r2SCAN meta-GGA run on Rh5Zn, (101) film, about 10 Å thick ({331} on the underlying cubic axes), with Co for the outermost Rh finished: net spin moment = 0.55 Bohr magnetons per atom
r2SCAN meta-GGA run on Mn2CoZn, (110) film, approximately 8 Å thick, with Ge on the outermost Zn sites finished: net spin moment = 2.01 Bohr magnetons per atom
GGA-PBEsol run on GdLa2O3 (space group P-3m1) finished: net spin moment = 1.11 Bohr magnetons per atom
r2SCAN meta-GGA run on Fe2Si (space group P-3m1) (remark: doubtful) finished: net spin moment = 0.67 Bohr magnetons per atom